First-principles data

Crystal & Case & Functional & Remark & Intensity-weighted average harmonic wavenumber [cm-1] \\
\hline
(101) surface of α-cristobalite SiO$_{2}$ with 4.9 Q³ silanols/nm² & band of the bend of CH bonded to two C and Hf (mixed with the C-C stretch of CH bonded to two C and Hf; the 4th highest in wavenumber of 6 such; 4 modes per cell) at the reacting site before the step O-Hf(C5H5)2Cl* + H2O → O-Hf(C5H5)2(OH)* + HCl (earlier: HfCp2Cl2 binds at O-H and loses Cl as HCl), slab model with a cell area of 1.6 nm² & rev-vdW-DF2 & such values missed their lab check in r2SCAN+rVV10 & 1011 \\